Computed values

reaction Ir(MeCp)(chd)(g) + 63/4 O2(g) → Ir(s) + 12 CO2(g) + 15/2 H2O(g), chd: 1,3-cyclohexadiene by optB88-vdW//rev-vdW-DF2 (remark: this method missed its lab check, putting depositions too far uphill) -> electronic reaction energy -66.25 eV, reaction free energy with each gas at 1 bar (200 °C) -67.48 eV, reaction free energy with each gas at 1 bar (300 °C) -67.82 eV, reaction free energy with each gas at 1 bar (400 °C) -68.17 eV
reaction RhCl(PF3)2(g) + 1/3 Al(CH3)3(g) → Rh(s) + 1/3 AlCl3(g) + 2 PF3(g) + 1/2 C2H6(g) by r²SCAN+rVV10//rev-vdW-DF2 (remark: this method missed its lab check, putting depositions too far uphill) -> electronic reaction energy -1.01 eV, reaction free energy with each gas at 1 bar (200 °C) -1.99 eV, reaction free energy with each gas at 1 bar (300 °C) -2.18 eV, reaction free energy with each gas at 1 bar (400 °C) -2.36 eV
reaction 1/3 Ru3(CO)12(g) + 4 O3(g) → Ru(s) + 4 CO2(g) + 4 O2(g) by RPBE//rev-vdW-DF2 (remark: this method missed its lab check, putting depositions too far uphill) -> electronic reaction energy -15.42 eV, reaction free energy with each gas at 1 bar (200 °C) -17.57 eV, reaction free energy with each gas at 1 bar (300 °C) -18.03 eV, reaction free energy with each gas at 1 bar (400 °C) -18.48 eV
reaction 2 AlH3(N(CH3)3)(g) + MoI4(g) → Mo(s) + 2 AlHI2(g) + 2 N(CH3)3(g) + 2 H2(g) by r²SCAN+rVV10//rev-vdW-DF2 (remark: this method missed its lab check, putting depositions too far uphill) -> electronic reaction energy -1.49 eV, reaction free energy with each gas at 1 bar (200 °C) -3.55 eV, reaction free energy with each gas at 1 bar (300 °C) -3.94 eV, reaction free energy with each gas at 1 bar (400 °C) -4.33 eV